Simulation summary

[r²SCAN+D4] MoSeS (P-3m1): vacuum level difference across the freestanding monolayer = 0.75 eV
[vdW-DF-cx] trigonal PdTe₂ (P3̄m1, #164): vacuum level difference across the freestanding monolayer = 0.00 eV
[optB86b-vdW] orthorhombic InOCl (Pmmn, #59): vacuum level difference across the freestanding monolayer = 0.00 eV, monolayer electron affinity = 5.15 eV
[vdW-DF-cx] monoclinic TiS₃ (P2₁/m, #11): vacuum level difference across the freestanding monolayer = 0.00 eV